In4AlSb5 (I-4), Ti substituting for Al, 1 in 4
functional: HSE06+SOC
remark: doubtful: the run may have ended in a false, metastable or unconverged electronic or spin state
calculated largest Eg near the Fermi energy: 0.592 eV
calculated energy separation between the highest filled and lowest empty states: 0.187 eV
max. atomic spin moment ms: 0.026 Bohr magnetons

andalusite (Al2SiO5)
functional: DD-r2SCANH
calculated largest Eg near the Fermi energy: 9.135 eV
calculated energy separation between the highest filled and lowest empty states: 9.135 eV
experimental value: band gap 9.2 eV (andalusite, 300 K, normal-incidence specular reflectance)

SrTeO3 (P21/c), Se on the Te site, 1 out of 8
functional: r2SCAN+rVV10
calculated largest Eg near the Fermi energy: 4.255 eV
calculated energy separation between the highest filled and lowest empty states: 4.255 eV

CdSn5O6 (P1), Bi substituting for Sn (site 3 of 5), 1 in 15
functional: rVV10
calculated largest Eg near the Fermi energy: 0.355 eV
calculated energy separation between the highest filled and lowest empty states: 0.000 eV

Sc2Mn2O7 (Fd-3m), Y substituting for Sc, 1 in 8
functional: TM
calculated largest Eg near the Fermi energy: 1.707 eV
calculated energy separation between the highest filled and lowest empty states: 1.707 eV

Ca3AsClBr2 (P4/mmm), neutral As-on-Cl antisite, 28-atom cell
functional: HSE06
calculated largest Eg near the Fermi energy: 0.992 eV
calculated energy separation between the highest filled and lowest empty states: 0.000 eV
total spin magnetic moment of the cell: 2 Bohr magnetons

Ca4IrO6 (R-3c), Bi on the Ir site, 1 out of 4
functional: r2SCAN+D3(BJ)-ATM
calculated largest Eg near the Fermi energy: 1.843 eV
calculated energy separation between the highest filled and lowest empty states: 0.000 eV

Rb2SrCdAs2 (P-4m2), neutral Rb vacancy, calculated in a cell of 24 atoms
functional: HSE06
calculated largest Eg near the Fermi energy: 0.801 eV
calculated energy separation between the highest filled and lowest empty states: 0.043 eV
total spin magnetic moment of the cell: 1 Bohr magnetons
max. atomic spin moment ms: 0.202 Bohr magnetons